DFT results

r2SCAN predicts that Cs7GaAs2 [Immm] (wavelength: 555, thickness: 200) has a CIELAB a* of 2, a b* component in CIE L*a*b* color space of -12, a chroma of 12, a planar-surface α_s of 76 %, a visible light transmittance of a film 200 nm thick of 8 % and a width of the spectral range with hyperbolic behavior of 0.00 eV. When Be2SiO4 (trigonal, R-3) is measured, the formation enthalpy is -2145 kJ/mol. HSEsol gives Be2SiO4 [I-42d] a formation energy per atom of -2.9 eV per atom. a calculation of effective masses (r2SCAN on HSE06's structure, without spin-orbit coupling) predicts that Zn2BeSe2Br2 [P-421m] has an electron density-of-states effective mass of 0.69 m0, a hole density-of-states effective mass of 4.69 m0, an average hole effective mass of 1.03 m0, a closest approach in energy of the next band to the lowest conduction band in the vicinity of the CBM of 0.62 eV, a minimum directional electron effective mass of 0.30 m0 and an effective electron mass m_n* in the direction of largest mass of 14.47 m0. r2SCAN predicts that In3S4 [C2/m] has a theoretical density of 4.92 g/cc, an E_hull (compound itself excluded from the hull) of 48 meV atom⁻¹, a cohesive energy of the solid of 3.40 eV per atom and an electronic density of states at the Fermi level N(E_F) of 0.17 per eV per atom. r2SCAN gives a (110)-oriented surface of Tl3VSe4 [I-43m] (remark: may be polar) a surface energy σ of 0.4 J/m^2. r2SCAN gives Cu2SeS [P4/nmm] a K_0 of 30 GPa. r2SCAN+U+rVV10, harmonic gives LiCu2O3 [Immm] a r2SCAN+U frequency of the lowest zone-center optical mode (imaginary reported as negative) of 196 1/cm, a r2SCAN+U wavenumber of the highest optical mode at Γ excluding the non-analytical term of 524 1/cm, a wavenumber of the softest cell-doubling mode from r²SCAN+U (negative when imaginary) of -302 1/cm, a frequency of the most unstable phonon mode from r²SCAN+U (negative, or 0 if all modes are stable) of -305 1/cm and a maximum phonon frequency ω_max calculated with r²SCAN+U of 537 1/cm. r2SCAN+rVV10 predicts that BaPbSe2 [I41/amd] has a formation energy per atom of -1.5 eV per atom. strained cells' levels (r2SCAN, without spin-orbit coupling) gives Mg2CdO3 [P-3m1] a CBM deformation potential E_def of 4.0 eV. perturbation theory (r2SCAN) predicts that In4S3 [Cmc21] (temperature: 600, bands: hse06, carriers: holes, doping: 19) has an ε_∞ (AMSET input) of 10.7. r2SCANh gives Li2Ta2OSeF8 [P4/n] a mean atomic volume of 16 A^3/atom. PBEsol gives a (111)-oriented surface of Sc3GaO [Pm-3m] a surface energy σ of 1.5 J/m^2. HSE06 gives CoIrSb6 [Pccm] a computed band gap of 0.6 eV. r2SCAN gives Ta2ReAu3 [P4/mmm] a shear modulus μ of 53 GPa and an E of 148 GPa. phonons alone in PBEsol, at 300 K predicts that ScHfZrN3 [Imm2] has an electron mean free path at 300 K of 9.0 nm. Eliashberg theory (on r2SCAN's linear response, with PBEsol's spin-orbit correction) predicts that La3ThSi8 [P6/mmm] (spin-orbit: if heavy) has a superconducting T_c within the isotropic approximation to Eliashberg theory of 9.5 K, a r2SCAN superconducting critical temperature from the anisotropic Eliashberg equations with any spin–orbit coupling (SOC) correction applied of 10.0 K, a λ_ep of 0.90, an ω_log (r2SCAN, with any SOC correction) of 17.9 meV, a Sommerfeld constant from r2SCAN with any spin-orbit coupling correction included of 34.68 mJ/(mol K²) and a London magnetic penetration depth of the defect-free crystal (r2SCAN plus any SOC correction) of 52 nm. r2SCAN+U predicts that Mg11NiO12 [P4/mmm] has a K_0 of 170 GPa. Boltzmann equation in PET-MAD, on a structure that the potential relaxed and DFT didn't predicts that Li2CuVS4 [P-42m] (temperature: 300) has a relative coherence contribution to the lattice thermal conductivity at 300 K (BTE, machine-learned potential) of 1.68 %, a τ_4ph⁻¹/τ_tot⁻¹ for heat-carrying phonons at T = 300 K (machine-learned potential, Boltzmann equation) of 21.6 %, a MFP below which phonons contribute 50% of κ_lat at 300 K (ML potential, BTE) of 32.4 nm, an a-axis lattice thermal conductivity at 300 K (BTE, machine-learned potential) of 3.20 W m-1 K-1, a lattice thermal conductivity along the b axis at 300 K from the Boltzmann transport equation with a machine-learning potential of 3.20 W m-1 K-1 and a phonon thermal conductivity along the c axis at 300 K from the BTE with an ML potential of 9.98 W m-1 K-1. DD-RSH-CAM with spin-orbit coupling gives LiSi2As3 [Cmc21] a computed smallest vertical gap relative to the band gap E_g, both from DD-RSH-CAM of 0.35 eV. r2SCAN, quasi-harmonic to first order gives MgZrO3 [R3c] a r²SCAN orientation-averaged coefficient of linear thermal expansion at 300 K of 7.9 ppm/°C, a r²SCAN mean coefficient of linear thermal expansion (CLTE) between 300 and 1000 K of 9.5 ppm/°C, a Grüneisen γ (300 K, r²SCAN) of 1.36 and a thermal pressure coefficient αK_T at 300 K calculated with r²SCAN of 3.71 MPa/K. r2SCAN gives HfNiSi [Pnma] a shear modulus μ of 115 GPa and an E of 286 GPa. r2SCAN+rVV10 gives CsAgSiTe3 [C2/m] a formation energy per atom of -0.4 eV per atom. a learned potential, harmonic, on a structure that the potential relaxed and DFT didn't gives CaTi2O5 [C2/c] a frequency of the softest zone-centre optic mode with a machine-learning interatomic potential (negative when imaginary) of 95 1/cm, an ω_max(Γ) (MLIP, no LO-TO splitting) of 793 1/cm, a minimum phonon frequency over cell-doubling q-points with a machine-learned interatomic potential (negative values denote imaginary frequencies) of 76 1/cm, an imaginary soft-mode frequency from an ML potential (most negative value, 0 if none) of 0 1/cm, a maximum phonon frequency (machine-learning potential) of 941 1/cm and an average phonon frequency from a machine-learning interatomic potential of 384 1/cm. HSE06 predicts that LaScSi2O4N2 [C2/c] has a mean atomic volume of 12 A^3/atom.